DFT results

monoclinic hafnium(IV) oxide, Rh_Hf center, total spin moment of 2 μB in the +1 charge state and 1 μB in the 0 charge state | r2SCAN meta-GGA (remark: the spin is unsure) | offset ΔQ of the potential energy curve minima for charge states +1 and 0: 1.81 amu^½ Å | maximum atomic displacement between charge states +1 and 0: 0.13 Å
wurtzite gallium mononitride, Cu_Ga center, total spin moment of 1 μB in the -1 charge state and 0 μB in the -2 charge state | DD-r²SCAN | offset ΔQ of the potential energy curve minima for charge states -1 and -2: 1.03 amu^½ Å | maximum atomic displacement between charge states -1 and -2: 0.14 Å
beta-trisilicon tetranitride, Sn_Si center, total spin moment of 1 μB in the -1 charge state and 0 μB in the -2 charge state | r2SCAN meta-GGA (remark: one charge is never the lowest (negative U); it has rearranged away from the named sites) | offset ΔQ of the potential energy curve minima for charge states -1 and -2: 15.51 amu^½ Å | maximum atomic displacement between charge states -1 and -2: 1.38 Å
zinc-blende SiGe, B_i center, alloy with ordered site occupancy, spin-only moment 0 μ_B at charge state +1, 1 μ_B at charge state 0, higher-energy metastable configuration at charge state 0 | HSE06 hybrid DFT (remark: one charge is never the lowest (negative U)) | offset ΔQ of the potential energy curve minima for charge states +1 and 0: 1.90 amu^½ Å | maximum atomic displacement between charge states +1 and 0: 0.23 Å
diamond cubic elemental silicon [#227], interstitial vanadium atom, total spin moment of 3 μB in the +2 charge state and 4 μB in the +1 charge state | DD-r²SCAN (remark: this level is far from its measurements) | offset ΔQ of the potential energy curve minima for charge states +2 and +1: 0.39 amu^½ Å | maximum atomic displacement between charge states +2 and +1: 0.02 Å
V_O defect in the interface region of Si2N2O on Si(001), within a-Si2N2O, 2.3 Å beyond interface 2, first shell of 2 Si | HSE06 hybrid DFT (remark: one site in one model; one charge is only metastable; includes a wider rearrangement of the stack; this method missed its lab check; includes rebonding) | total mass-weighted displacement, +2/+1: 4.6 amu^½ Å
InGaZnO4 (indium gallium zinc oxide) [#10], Sb_Ga center, ordered cation arrangement, net magnetization 1 μB (q = +1), 0 μB (q = 0) | r2SCAN meta-GGA (remark: one charge is never the lowest (negative U)) | offset ΔQ of the potential energy curve minima for charge states +1 and 0: 3.42 amu^½ Å | maximum atomic displacement between charge states +1 and 0: 0.22 Å
germanium-I, V_Ge-N_Ge pair, total spin moment of 0 μB in the -1 charge state and 1 μB in the -2 charge state | HISS (remark: the spin is unsure) | offset ΔQ of the potential energy curve minima for charge states -1 and -2: 3.10 amu^½ Å | maximum atomic displacement between charge states -1 and -2: 0.15 Å
4H-carborundum, V_Si-O_C pair, hk configuration, C(h) and Si(k) sites, total magnetic moment 2 μ_B for q = 0 and 1 μ_B for q = -1 | HSE06 hybrid DFT | offset ΔQ of the potential energy curve minima for charge states 0 and -1: 0.72 amu^½ Å | maximum atomic displacement between charge states 0 and -1: 0.05 Å
monoclinic zirconium(IV) oxide [#14], Re_Zr center, total spin moment of 1 μB in the -4 charge state and 0 μB in the -5 charge state | HSE06 hybrid DFT (remark: one charge is never the lowest (negative U)) | offset ΔQ of the potential energy curve minima for charge states -4 and -5: 1.91 amu^½ Å | maximum atomic displacement between charge states -4 and -5: 0.12 Å
H interstitial near SiO2 on both polar faces of GaN, amorphous SiO2 side of interface 2, 3.4 Å in, GaN N face (000-1), bonds to 1 O when q = +1, to 1 Ga when q = -1 | HSE06 hybrid DFT (remark: one site in one model; includes a wider rearrangement of the stack; this method missed its lab check; includes rebonding) | total mass-weighted displacement, +1/-1: 15.6 amu^½ Å
Si vacancy near the interface of SiO2 on 4H-SiC(11-20), 2.2 Å inside the 4H-SiC as measured from interface 2, site with 4 bonds to C | HSE06 hybrid DFT (remark: one site in one model; the defect moves or rebonds away from this site; includes a wider rearrangement of the stack; this method missed its lab check; includes rebonding) | total mass-weighted displacement, +1/-1: 7.8 amu^½ Å
beta-gallium sesquioxide [#12], N_i center, spin state with total moment 1 μB for defect charge 0 and 0 μB for defect charge -1, metastable form of the defect at charge -1 | HISS | offset ΔQ of the potential energy curve minima for charge states 0 and -1: 3.25 amu^½ Å | maximum atomic displacement between charge states 0 and -1: 0.40 Å
α-quartz silicon(IV) oxide, V_Si center, spin state with total moment 1 μB for defect charge -3 and 0 μB for defect charge -4, metastable form of the defect at charge -4 | HISS (remark: an unsure charge correction) | offset ΔQ of the potential energy curve minima for charge states -3 and -4: 10.69 amu^½ Å | maximum atomic displacement between charge states -3 and -4: 0.83 Å
bixbyite diindium trioxide, Li_In center, 6-coordinate In site, mean In–O bond length 2.19 Å, spin-only moments 1 μB (charge -1) and 0 μB (charge -2) | r2SCAN meta-GGA (remark: one charge is never the lowest (negative U)) | offset ΔQ of the potential energy curve minima for charge states -1 and -2: 2.46 amu^½ Å | maximum atomic displacement between charge states -1 and -2: 0.16 Å
alpha-Al2O3 [R-3c], interstitial Co, net spin 3 μB at charge +2 and 2 μB at charge +1 | HSE06 hybrid DFT | offset ΔQ of the potential energy curve minima for charge states +2 and +1: 1.10 amu^½ Å | maximum atomic displacement between charge states +2 and +1: 0.08 Å